DFT results

compound  symmetry  case  method  remark  barrier height for migration [eV]  migration volume ΔVm = ∂Em/∂P [Å3]
cubic yttrium sesquioxide  Ia-3  Fe diffusing interstitially, path: the lowest for long-range travel, charge +3  DFT-r2SCAN  not checked against measurements  1.37  -2.3